DFT (r2SCAN) gives TiMnCo$_6$ [P4/mmm, no. 123] (+0.5% (001) biaxial strain) (remark: doubtful) a magnetic moment of 1.45 μB per atom.
OFR2 predicts that iron(III) selenide (Fe$_2$Se$_3$) [R$\bar{3}$, no. 148] (spin-polarized, FM) has a magnetic moment of 0.40 μB per atom.
DFT (r2SCAN) predicts that RhNi6Cu [P4/mmm] has a magnetic moment of 0.63 μB per atom.
DFT (LDA) predicts that PdCo$_2$Pt$_5$Ni$_2$ [P2/m, no. 10] has a magnetic moment of 0.68 μB per atom.
DFT (LDA) gives MnIn$_2$AlO$_6$ [R3, no. 146] a magnetic moment of 0.40 μB per atom.
DFT-PBEsol predicts that sodium hexafluoroiridate(IV) (Na$_2$IrF$_6$) [P$\bar{3}$1m, no. 162] (at 2.5 GPa) has a magnetic moment of 0.11 μB per atom.
HSEsol predicts that TiFe$_2$AlO$_6$ [P4/mmm, no. 123] (remark: doubtful: the cells may be in different spin or electronic states, so their differences needn't come from the stated change) has a magnetic moment of 0.63 μB per atom.
BLYP+SOC predicts that VCu3 [P63/mmc] (remark: not the ground state) has a magnetic moment of 0.45 μB per atom.
DFT (LDA) gives C$_{26}$H$_{12}$Br$_4$FeO$_2$S$_{12}$ [C2/c, no. 15] ((001) biaxial strain, ε$_∥$ = +2%, ε$_⊥$ = 0) a magnetic moment of 0.09 μB per atom.
hybrid DFT (HSE06) predicts that MnNiGe [P6$_3$/mmc, no. 194] (FM configuration) has a magnetic moment of 1.30 μB per atom.
hybrid DFT (HSE06) predicts that InFeGaF$_6$ [C2, no. 5] has a magnetic moment of 0.44 μB per atom.
DFT (r2SCAN) gives Ti$_3$Co$_5$Al$_2$ [P4/mmm, no. 123] a magnetic moment of 0.32 μB per atom.
DFT (r2SCAN) predicts that MgFePdPt [Pmma] (Pmma order with 75% unlike pairs) has a magnetic moment of 0.93 μB per atom.
vdW-DF2 predicts that iron indium sulfide (FeIn$_2$S$_4$) [I$\bar{4}$, no. 82] (-1.5% (110) biaxial strain) has a magnetic moment of 0.57 μB per atom.
DFT-PBEsol gives Na$_2$MnSnS$_4$ [I$\bar{4}$, no. 82] a magnetic moment of 0.00 μB per atom.
DFT-PBEsol gives ReHfSe4 [Cmmm] a magnetic moment of 0.15 μB per atom.
DFT-PBEsol gives Mn3Al5 [Cmmm] (+0.75% biaxial strain in the (001) plane) a magnetic moment of 0.00 μB per atom.
v2-sregTM predicts that D03 trimanganese silicide (+1% axial strain along [111] at fixed cross-section) has a magnetic moment of 0.75 μB per atom.
hybrid DFT (HSE06) gives ScFeC$_2$ [Amm2, no. 38] (-0.8% (001) biaxial strain) a magnetic moment of 0.43 μB per atom.
hybrid DFT (HSE06) gives Cr$_4$ZrSe$_8$ [P$\bar{3}$m1, no. 164] a magnetic moment of 0.91 μB per atom.
DFT (LDA) gives CrAu$_3$ [Pm$\bar{3}$m, no. 221] a magnetic moment of 1.10 μB per atom.
DFT (r2SCAN) gives Fe8Pt6CoPd [P-1] (at 5 GPa) a magnetic moment of 1.86 μB per atom.
hybrid DFT (HSE06) gives UWB$_4$ [Cmmm, no. 65] a magnetic moment of 0.28 μB per atom.
v2-sregTM predicts that MnSnPb [Ima2] has a magnetic moment of 0.87 μB per atom.